Calculated properties

Formula, Space group, Theory, Exfoliation energy (E_exf) [meV/Å²]
Zr6TeS17, #6, r2SCAN+rVV10, 19.8